Q: What does r2SCAN meta-GGA give for trigonal ordered Na1.5Li1.5As (space group P3m1, no. 156)?
A: The hole mass (harmonic mean over directions) is 0.448 m_e.

Task: estimate the DFT-LDA result for VNbO4 (space group I-4m2) (-0.5% biaxial strain in the (100) plane).
Answer: volume 11.6 Å³/atom

Q: What does GGA-PBE give for monoclinic Ba2Sr2Sn3Si5 (space group Cm, no. 8) ((001) biaxial strain, ε = -3%)?
A: The volume is 28.3 Å³/atom.

Task: estimate the DFT-LDA result for trigonal Ge2SiC (space group P3m1, no. 156).
Answer: volume 15.6 Å³/atom

Q: What does PET-MAD-S 1.6 (machine-learned potential) give for tetragonal ordered Ge0.125Si0.875 (space group I-42m, no. 121) (at the lattice parameters of SnSi7)?
A: The shear modulus (Hill average) is 51.54 GPa, the Young's modulus (Hill average) is 122.7 GPa, the elastic constant C11 is 118.8 GPa, the elastic constant C12 is 39.72 GPa, the elastic constant C13 is 39.89 GPa and the elastic constant C33 is 118.1 GPa.

Task: estimate the GGA-PBE result for CsRb (space group P4/mmm) (-3.6% biaxial strain in the (001) plane) (remark: without LO-TO splitting).
Answer: highest zone-center phonon frequency 44 cm-1

Task: estimate the GGA-PBEsol result for orthorhombic BaH2 (space group Pnma, no. 62) (+2.4% strain along the [100] axis, no transverse cell relaxation).
Answer: lowest optical phonon at the zone centre (negative if imaginary) 61.38 cm⁻¹, mean electronic relative permittivity 4.516 and long-wavelength refractive index (mean over directions) 2.125

Task: estimate the GGA-PBE result for orthorhombic Sn2GeSiO8 (space group Imm2, no. 44) (-3.6% equibiaxial strain in (001), other strain components zero).
Answer: hole mass (harmonic mean over directions) 1.316 m_e and mean in-plane stress, positive in tension -16.82 GPa

Q: What does rev-vdW-DF2 give for monoclinic Sn3ZnO4 (space group C2/m, no. 12)?
A: The mean distance from the Zn site to its 2 nearest neighbours is 2.010 Å.

Task: estimate the WC result for cubic LiPd3 (space group Pm-3m, no. 221).
Answer: density of states within about 0.2 eV of the Fermi level 0.856 states/eV per atom and mean Fermi velocity 3.478 10⁵ m/s

Q: What does GGA-PBEsol give for NiAs-type MoN (space group P63/mmc) (+0.75% uniaxial strain along [0001])?
A: The lattice constant a is 2.821 Å, the lattice constant c is 5.683 Å, the density is 9.327 g/cm³, the mean distance to the nearest neighbour is 2.161 Å, the shortest distance from N to its first shell of neighbours is 2.161 Å and the longest distance from N to its first shell of neighbours is 2.161 Å.
Experiment gives unstrained MoN (hexagonal) a density of 9.18 g/cm³ (theoretical density).

Task: estimate the MACE-MPA-0+D3(BJ) (machine-learned potential) result for HfZrO4 (space group Pc) (+1% uniaxial strain along [100]).
Answer: volume 11.9 Å³/atom

Q: What does PET-OMAD-S (machine-learned potential) give for Cd3SSe2 (space group Immm)?
A: The volume is 21.5 Å³/atom.

Task: estimate the SCAN result for triclinic ordered Hf0.75Zr0.25O2 (space group P1, no. 1) ((001) biaxial strain, ε = +0.75%).
Answer: mean electron effective mass 2.13 m_e

Task: estimate the GGA-PBE result for wurtzite MgTe (space group P63mc) (at 1.5 GPa).
Answer: change in volume -3.985 %

Q: What does PET-MAD-S 1.6 (machine-learned potential) give for tetragonal Cs2CuBiF6 (space group P4/mmm, no. 123)?
A: The lowest optical phonon at the zone centre (negative if imaginary) is -29.67 cm⁻¹.

Task: estimate the r2SCAN meta-GGA result for Al4NAs2Sb (space group Pmm2).
Answer: volume 20.2 Å³/atom

Task: estimate the r²SCAN+D3(BJ) result for rhombohedral LaYAl2O6 (space group R32, no. 155) (remark: doubtful).
Answer: hole mass (harmonic mean over directions) 1.038 m_e

Q: What does r2SCAN meta-GGA give for LaLuY2O6 (space group I-42m) (remark: doubtful)?
A: The mean electron effective mass is 1.31 m_e.

Task: estimate the GGA-PBEsol result for monoclinic ordered Ge0.8125Si0.1875 (space group Cm, no. 8) (-1.5% strain along the [010] axis, no transverse cell relaxation) (remark: doubtful: the gap is so narrow that the bands may be crossed or inverted).
Answer: theoretical band gap 0.08 eV

Q: What does PBE+D3(BJ) give for trigonal HfZrTi2S8 (space group P3m1, no. 156) ((0001) biaxial strain, ε = +4.5%)?
A: The energy relative to the unstrained cell is 36.81 meV/atom and the mean in-plane stress, positive in tension is 6.383 GPa.

Task: estimate the GGA-PBEsol result for YBCO (YBa2Cu3O7).
Answer: density of states within about 0.4 eV of the Fermi level 0.322 states/eV per atom

Task: estimate the r2SCAN meta-GGA result for rhombohedral AlIr (space group R-3m, no. 166).
Answer: volume 14.1 Å³/atom

Task: estimate the PBE+D3(BJ) result for rhombohedral Sb2SSeTe (space group R3m, no. 160) ((0001) biaxial strain, ε = +0.75%).
Answer: lattice constant a 4.088 Å, lattice constant c 27.97 Å, density 5.932 g/cm³, mean distance to the nearest neighbour 2.862 Å, shortest distance from S to its first shell of neighbours 2.720 Å and longest distance from S to its first shell of neighbours 2.720 Å